Computed values

Within RPBE//rev-vdW-DF2, SiH₄* → SiH₃* + H* on Cl-precovered, Si-terminated CoSi₂(111) (9.9 Cl/nm²) (surface cell area 1.12 nm²) (remark: the layer has a lower arrangement that the search missed; the surface itself rearranges; the layer rearranges into a higher form than its reference, and a lower one may exist; may include a further rebuilding of the surface) is found to have an energy of the transition state relative to the gas-phase reactant of 2.13 eV.
Within RPBE//rev-vdW-DF2, the reaction SiH3N(CH3)2* → N(CH3)2* + SiH3* on Si-terminated MnP-type RhSi(011) (axes b < a < c) precovered with 3.8 CH2CHCH2 per nm² (1.58 nm² cell) (remark: the layer has a lower arrangement that the search missed; the layer rearranges into a higher form than its reference, and a lower one may exist; any barrier to entering the layer is left out; only an estimate, as no saddle converged) is found to have an energy of the transition state relative to the gas-phase reactant of 0.69 eV.
Within rev-vdW-DF2, the reaction Cu(hfac)(vtms)* → Cu(hfac)* + vtms* on Al-terminated θ-CuAl2(001) precovered with 21.9 Cu per nm² (1.83 nm² cell, hfac: hexafluoroacetylacetonate, vtms: vinyltrimethylsilane, SiC5H12) (remark: this method missed its lab check on clean surfaces' barriers; the surface itself rearranges; counts from the reactant's rearranged layer; the layer is metastable) is found to have an energy of the transition state relative to the gas-phase reactant of -1.90 eV.
HCOOH(ads) → CHOH(ads) + O(ads) on Mo(110) at a PF₃ precoverage of 3.6 nm⁻² (surface cell area 1.12 nm²) was studied in RPBE//rev-vdW-DF2 (remark: any barrier to entering the layer is left out), where its energy of the transition state relative to the gas-phase reactant equals -0.38 eV.